Calculations on Ca2Rh3Zn (space group R-3m) with DFT-r2SCAN yield a phonon resistivity ρ$_{ph}$ perpendicular to c at room temperature of 38.43 μΩ cm, a phonon contribution to the c-axis resistivity at room temperature of 80.29 μΩ cm, a λ$_{ep}$ of 0.514 and an average distance an electron travels between collisions at room temperature of 5.305 nm. Calculations on GaZn$_2$Sc$_3$ (space group P$\bar{3}$m1, No. 164) with DFT-r2SCAN yield a phonon resistivity ρ$_{ph}$ perpendicular to c at room temperature of 26.65 μΩ cm, a phonon contribution to the c-axis resistivity at room temperature of 28.01 μΩ cm, a λ$_{ep}$ of 0.240 and an average distance an electron travels between collisions at room temperature of 5.984 nm. Calculations on Y2TeSe (space group P4mm) with DFT-PBEsol yield a phonon resistivity ρ$_{ph}$ perpendicular to c at room temperature of 29.32 μΩ cm, a phonon contribution to the c-axis resistivity at room temperature of 76.60 μΩ cm, a λ$_{ep}$ of 0.554 and an average distance an electron travels between collisions at room temperature of 4.919 nm. Calculations on CuRh3 (space group I4/mmm) with DFT-r2SCAN yield a phonon resistivity ρ$_{ph}$ perpendicular to c at room temperature of 9.517 μΩ cm, a phonon contribution to the c-axis resistivity at room temperature of 27.68 μΩ cm, a λ$_{ep}$ of 0.355 and an average distance an electron travels between collisions at room temperature of 6.279 nm. With DFT-PBEsol, we obtain for RuAl3 (space group P-3m1) a phonon resistivity ρ$_{ph}$ perpendicular to c at room temperature of 16.08 μΩ cm, a phonon contribution to the c-axis resistivity at room temperature of 12.23 μΩ cm, a λ$_{ep}$ of 0.715 and an average distance an electron travels between collisions at room temperature of 6.758 nm. Calculations on Ag3Sn (space group P63/mmc) with DFT-r2SCAN yield a phonon resistivity ρ$_{ph}$ perpendicular to c at room temperature of 11.39 μΩ cm, a phonon contribution to the c-axis resistivity at room temperature of 9.409 μΩ cm, a λ$_{ep}$ of 0.349 and an average distance an electron travels between collisions at room temperature of 12.81 nm. When Ag3Sn (Cu3Ti type (oP8), Pmmn) is measured, the resistivity is 12.5 μΩ cm. Calculations on Ga$_3$ZnHf$_2$ (space group R$\bar{3}$m, No. 166) with DFT-r2SCAN yield a phonon resistivity ρ$_{ph}$ perpendicular to c at room temperature of 19.05 μΩ cm, a phonon contribution to the c-axis resistivity at room temperature of 22.64 μΩ cm, a λ$_{ep}$ of 0.162 and an average distance an electron travels between collisions at room temperature of 11.07 nm. Calculations on Zn$_3$Li (space group P6$_3$/mmc, No. 194) with DFT-r2SCAN yield a phonon resistivity ρ$_{ph}$ perpendicular to c at room temperature of 6.734 μΩ cm, a phonon contribution to the c-axis resistivity at room temperature of 6.798 μΩ cm, a λ$_{ep}$ of 0.367 and an average distance an electron travels between collisions at room temperature of 15.78 nm. Calculations on HfTi$_6$SiC$_4$ (space group P$\bar{6}$m2, No. 187) with DFT-r2SCAN yield a phonon resistivity ρ$_{ph}$ perpendicular to c at room temperature of 24.61 μΩ cm, a phonon contribution to the c-axis resistivity at room temperature of 182.3 μΩ cm, a λ$_{ep}$ of 0.373 and an average distance an electron travels between collisions at room temperature of 8.216 nm. Calculations on Cu$_2$SrBa (space group P4/mmm, No. 123) (on the lattice of BaSrZn2) with DFT-PBEsol yield a phonon resistivity ρ$_{ph}$ perpendicular to c at room temperature of 45.75 μΩ cm, a phonon contribution to the c-axis resistivity at room temperature of 43.01 μΩ cm, a λ$_{ep}$ of 0.668 and an average distance an electron travels between collisions at room temperature of 3.489 nm. With DFT-PBEsol, we obtain for molybdenum mononitride (MoN) (space group P6$_3$/mmc, No. 194) a phonon resistivity ρ$_{ph}$ perpendicular to c at room temperature of 11.20 μΩ cm, a phonon contribution to the c-axis resistivity at room temperature of 43.79 μΩ cm, a λ$_{ep}$ of 0.635 and an average distance an electron travels between collisions at room temperature of 5.403 nm. Calculations on Mo$_3$NbTi (space group R3m, No. 160) with DFT-r2SCAN yield a phonon resistivity ρ$_{ph}$ perpendicular to c at room temperature of 12.11 μΩ cm, a phonon contribution to the c-axis resistivity at room temperature of 12.53 μΩ cm, a λ$_{ep}$ of 0.346 and an average distance an electron travels between collisions at room temperature of 8.190 nm. With DFT-r2SCAN, we obtain for Al$_4$CuIr$_5$ (space group P4/mmm, No. 123) a phonon resistivity ρ$_{ph}$ perpendicular to c at room temperature of 4.994 μΩ cm, a phonon contribution to the c-axis resistivity at room temperature of 14.81 μΩ cm, a λ$_{ep}$ of 0.209 and an average distance an electron travels between collisions at room temperature of 41.20 nm. With DFT-r2SCAN, we obtain for MoZrN (space group P31m, No. 157) a phonon resistivity ρ$_{ph}$ perpendicular to c at room temperature of 51.21 μΩ cm, a phonon contribution to the c-axis resistivity at room temperature of 31.96 μΩ cm, a λ$_{ep}$ of 0.394 and an average distance an electron travels between collisions at room temperature of 4.704 nm. With DFT-PBEsol, we obtain for NbTiN (space group P31m) (remark: doubtful) a phonon resistivity ρ$_{ph}$ perpendicular to c at room temperature of 68.11 μΩ cm, a phonon contribution to the c-axis resistivity at room temperature of 53.68 μΩ cm, a λ$_{ep}$ of 0.280 and an average distance an electron travels between collisions at room temperature of 4.981 nm. With DFT-r2SCAN, we obtain for GaPt$_2$Sc (space group P6$_3$/mmc, No. 194) a phonon resistivity ρ$_{ph}$ perpendicular to c at room temperature of 22.91 μΩ cm, a phonon contribution to the c-axis resistivity at room temperature of 43.09 μΩ cm, a λ$_{ep}$ of 0.520 and an average distance an electron travels between collisions at room temperature of 5.245 nm.